Simulation summary

Q: What does HISS+SOC give for LaRu2Si2N (I4/mmm)?
A: The mean density of states in a window of roughly ±0.4 eV centred on EF is 0.156 states/eV per atom.